We ran r²SCAN on Ti solute atom at the [1-10]-axis Σ3 symmetric tilt CSL boundary on the (111) plane of bcc W (Γ = 1/0.70 atoms/nm²) (remark: only its sign was checked against measurements) and found that its free-surface minus interface segregation energy per solute atom (Rice-Wang, negative = embrittling), with the most stable site on either fracture surface is -0.55 eV and its solute-induced change in work of separation, with the solute at its most stable site on either fracture surface is -0.13 J/m².

We ran harmonic transition-state theory on r²SCAN+rVV10//rev-vdW-DF2 on dissociation of adsorbed AlH2Cl into adsorbed AlH2 and an adsorbed Cl atom on Al-terminated γ-TiAl(110) (remark: the same calculation in rev-vdW-DF2 missed its lab check on barriers; a bond is so stretched that an adsorbate may be little more than its pieces; the slab's lower magnetic state isn't used) and found that its log10 of the forward rate coefficient in s⁻¹ at 200 °C is 6.2, its log10 of the forward rate coefficient in s⁻¹ at 300 °C is 7.3 and its log10 of the forward rate coefficient in s⁻¹ at 400 °C is 8.1.